First-principles data

Compound; Theory; Remark; Result
F-43m AlP(110) on I-42d ZnGeP2(110); r²SCAN+rVV10; not checked against measurements; "valence band offset (AlP relative to ZnGeP2) -0.66 eV; conduction band offset (AlP relative to ZnGeP2) -0.17 eV"
orthorhombic Ag2GeS3(110)/cubic GaSb(110) heterostructure; r²SCAN+rVV10 with HSE06 band edges; -; "valence band offset (Ag2GeS3 relative to GaSb) -1.06 eV; conduction band offset (Ag2GeS3 relative to GaSb) -0.05 eV"
1:2 ordered perovskite Ba3MgNb2O9(11-20)/monoclinic Ba3As14(010) heterostructure; r²SCAN+rVV10 with HSE06 band edges; -; "valence band offset (Ba3MgNb2O9 relative to Ba3As14) -2.12 eV; conduction band offset (Ba3MgNb2O9 relative to Ba3As14) 0.38 eV"
P-421m BaS3(100) on Pm-3m Mg3NF3(100); r²SCAN+rVV10 with HSE06 band edges; -; "valence band offset (BaS3 relative to Mg3NF3) 0.37 eV; conduction band offset (BaS3 relative to Mg3NF3) -2.66 eV"